In<sub>2</sub>O<sub>3</sub> in the amorphous state, O atom (bonded to 4 In; 3.94 Å from the defect) at an O vacancy (charge 0; the missing O was bonded to 4 In; nearest metals In at 1.6 Å, In at 1.8 Å, In at 2.4 Å, In at 2.5 Å and In at 3.7 Å) by HSE06 on r2SCAN geometries (remark: such values missed their lab check; a learned potential made the glass; the sign means little, as η is near 1) → ¹⁷O C_Q 1.62 MHz
amorphous In-Ga-Zn-O (In:Ga:Zn = 1:1:2), O atom (bonded to 1 Ga and 2 Zn; 2.83 Å from the defect) at an O vacancy holding one H (charge +1; as H on metal; the missing O was bonded to 2 In and 2 Zn; nearest metals Zn at 1.9 Å, In at 2.1 Å, In at 2.5 Å, Zn at 3.0 Å and Ga at 3.4 Å) by r2SCAN (remark: such values missed their lab check; a learned potential made the glass) → ¹⁷O C_Q 4.65 MHz, η (EFG) 0.58
amorphous In-Ga-Zn-O (In:Ga:Zn = 1:3:2), O atom (bonded to 2 Ga and 1 Zn at 1.80 to 2.10 Å), defect-free, quenched sample 4 by HSE06 on r2SCAN geometries (remark: such values missed their lab check; a learned potential made the glass) → ¹⁷O C_Q 5.79 MHz
single Ag atom on free-standing graphene with a C monovacancy whose 3 edge atoms are substituted by N by rev-vdW-DF2 on r2SCAN+rVV10 geometries (remark: not checked against measurements) → cross-layer diffusion barrier starting at the landing site 4.27 eV
a free-standing (011) film of 12 cation layers cut from polar orthorhombic (Pca21) HfO2, polar axis c, 1×2 cell, with 1 × (O²⁻ added on the positive face and O²⁻ taken off on the negative face) per 74 Å² cell by r2SCAN+rVV10 (remark: not checked against measurements) → deviation of the cation interplanar spacing d_7,8 from its bulk value (planes indexed from the surface with positive polarization charge) -0.5 %, deviation of the cation interplanar spacing d_8,9 from its bulk value (planes indexed from the surface with positive polarization charge) 0.8 %, deviation of the cation interplanar spacing d_9,10 from its bulk value (planes indexed from the surface with positive polarization charge) -1.2 %, deviation of the cation interplanar spacing d_10,11 from its bulk value (planes indexed from the surface with positive polarization charge) 5.0 %, deviation of the cation interplanar spacing d_11,12 from its bulk value (planes indexed from the surface with positive polarization charge) -9.7 %
Mo (Im-3m), C migration by the interstitial mechanism, path: the lowest for long-range travel by PBEsol (remark: this method missed its lab check) → migration barrier at a hydrostatic volumetric strain of -1.5% 1.363 eV, migration barrier at a hydrostatic volumetric strain of +1.5% 1.315 eV, lowest migration barrier over all orientations under -2% biaxial strain in the (110) plane 1.298 eV, lowest migration barrier over all orientations under +2% biaxial strain in the (110) plane 1.399 eV, lowest migration barrier over all orientations with uniaxial stress along [100] giving -1% strain 1.302 eV, lowest migration barrier over all orientations with uniaxial stress along [100] giving +1% strain 1.424 eV
β-gallium oxide, Y<sub>Ga</sub> defect, charge 0, on the Ga site with 6 O at 1.94 to 2.07 Å by r2SCAN → Bader charge of one O atom 2.1 Å from the defect center -1.34 e, average Bader charge of 2 O atoms 2.2 Å from the defect center -1.33 e, average Bader charge of 3 O atoms 2.3 Å from the defect center -1.34 e, average Bader charge of 2 Ga atoms 3.1 Å from the defect center 2.00 e, Bader charge of one O atom 3.1 Å from the defect center -1.31 e, mean net Bader charge of 2 gallium atoms located 3.3 Å from the center of the defect (algebraically lower of 2 site types there) 1.90 e
Cl_O in amorphous In-Ga-Zn-O (In:Ga:Zn = 2:3:1), at an O site originally bonded to Ga at 1.87 Å, Ga at 2.04 Å, In at 2.26 Å, In at 2.41 Å, Fermi level at the conduction band minimum, against ½Cl2 and ½O2 by r2SCAN (remark: a learned potential made the glass; not checked against measurements; one site in one model; may include the glass's own relaxation) → E<sub>f</sub> (q = +1) 1.84 eV